Crystal & Symmetry & Functional & Transverse speed of sound in a polycrystal [km/s] & Elastic Debye temperature [K] \\
\hline
Ca$_{2}$Sr$_{2}$CdO$_{5}$ & Cm & SevenNet-l3i5 (machine-learned potential) & 3.231 & 429.9 \\
Cu$_{2}$PtY$_{3}$CdMg$_{2}$ & Amm2 & PET-OMat-S (machine-learned potential) & 1.944 & 233.4 \\
InAu$_{2}$Ag$_{3}$ & P1 & SevenNet-l3i5 (machine-learned potential) & 0.997 & 127.3 \\
Sr$_{2}$BaTeS$_{2}$ & Cc & DFT (r2SCAN) & 2.457 & 253.2 \\
Rh$_{6}$Co$_{2}$Ru & Immm & MACE-MPA-0 (machine-learned potential) & 3.472 & 482.2 \\
IrCoY$_{7}$Te$_{2}$ & Cm & MACE-MPA-0 (machine-learned potential) & 2.175 & 242.0 \\
CdIn2SnAs2P2 & Fmm2 & DFT-PBEsol & 2.302 & 256.3 \\
Y2HoCs3Se6 & C2/m & PET-OMat-S+D3(BJ) (machine-learned potential) & 2.081 & 217.5 \\
Fe4Co3Pd & I41/amd & DFT (r2SCAN) & 2.944 & 427.6 \\
Tl$_{3}$Cs$_{2}$I$_{4}$Br & C2/m & PET-MAD-S 1.6+D3(BJ) (machine-learned potential) & 0.991 & 92.03 \\
Ag$_{8}$Cr & I4/mmm & DFT-PBEsol & 1.867 & 245.7 \\
Hg$_{6}$Cd$_{3}$ZnS$_{4}$Te$_{6}$ & Pm & Stillinger-Weber (force field) & 1.647 & 178.2 \\
Ga$_{4}$NiCoBa$_{2}$ & P$\bar{1}$ & PET-OMat-S (machine-learned potential) & 1.902 & 224.2 \\
Mg$_{2}$Ge$_{2}$PSbAs$_{2}$ & C2 & PET-OMat-S (machine-learned potential) & 2.473 & 276.2 \\
Zn$_{3}$BeTe$_{2}$S$_{2}$ & Cmm2 & DFT (LDA) & 2.588 & 311.3 \\
In$_{6}$Au$_{3}$Ba$_{3}$SiGe$_{2}$ & Fmm2 & PET-OMat-S (machine-learned potential) & 1.749 & 194.9 \\
RbK₃ZnP₂ (rubidium potassium zinc phosphide) & R3m & PET-MAD-S 1.6 (machine-learned potential) & 1.869 & 190.0 \\
Ba4NiPt7P12 & P-1 & PET-OMat-S (machine-learned potential) & 2.219 & 260.8 \\
Ca$_{6}$SiGeN$_{6}$ & R3 & PET-OMAD-S (machine-learned potential) & 4.618 & 609.8 \\
BeZnHg3Te5 & P1 & SevenNet-l3i5 (machine-learned potential) & 1.495 & 157.0 \\
WCo$_{2}$SiGe & Cmcm & DFT (r2SCAN) & 2.370 & 341.5 \\
Co$_{6}$TiZr$_{2}$P$_{6}$ & Fmmm & SevenNet-0 (machine-learned potential) & 2.367 & 340.7 \\
In$_{2}$Na$_{2}$AsP & P$\bar{1}$ & DFT (r2SCAN) & 1.984 & 222.4 \\
Sc$_{8}$C$_{4}$S$_{2}$TeSe & Imm2 & PET-OMAD-S (machine-learned potential) & 4.288 & 562.2 \\
Al$_{4}$Rh$_{2}$Ru$_{4}$TiTa & I4mm & MACE-MPA-0 (machine-learned potential) & 3.404 & 466.4 \\
In$_{4}$SrBaO$_{8}$ & Pm & SevenNet-0 (machine-learned potential) & 2.456 & 326.6 \\
Pb$_{6}$TeSe$_{3}$Br$_{4}$ & P1 & PET-MAD-S 1.6 (machine-learned potential) & 1.084 & 108.3 \\
Sn$_{4}$Mn$_{4}$Y$_{2}$La & Immm & PET-OMat-S (machine-learned potential) & 2.310 & 269.0 \\
PtNiSr$_{6}$ & P312 & SevenNet-l3i5 (machine-learned potential) & 1.346 & 127.8 \\
ZnMgGeSiO$_{6}$ & Cc & MACE-MPA-0+D3(BJ) (machine-learned potential) & 3.228 & 475.9 \\
Zn$_{12}$Sb$_{5}$As$_{3}$O$_{24}$ & P1 & SevenNet-0+D3(BJ) (machine-learned potential) & 1.733 & 228.6 \\
PtNiNa$_{4}$Se$_{4}$ & Cm & MACE-MPA-0 (machine-learned potential) & 1.584 & 187.9 \\